{"compound": "MoNb2Si3Ge3", "space_group": "#5", "method": "r2SCAN", "density of states within about 0.2 eV of the Fermi level [states/eV per atom]": 0.297}
{"compound": "Ni3Fe", "space_group": "I4/mmm", "method": "r²SCAN+SOC", "density of states within about 0.2 eV of the Fermi level [states/eV per atom]": 0.841, "largest spin moment on one atom [μB]": 3.067, "largest orbital moment on one atom, in size [μB]": 0.046, "measured": "Ni3Fe (phase not stated): ordered moment = 2.91 μB (for Fe)"}